Computed values

Within HSE06 hybrid DFT, In on Si's site near the interface of SiO2 on Si(001) (model 3) (z = 3.4 Å into Si, with z = 0 at interface 1) (remark: one site in one model; this method missed its lab check) is found to have a transition level above valence band of Si (0/-1) of 0.10 eV.